Simulation summary

wurtzite ZnSe (P63mc) by DFT (PBE) -> calculated direct band gap 1.202 eV [measured: band gap = 2.8 eV (wurtzite, 300 K, direct)]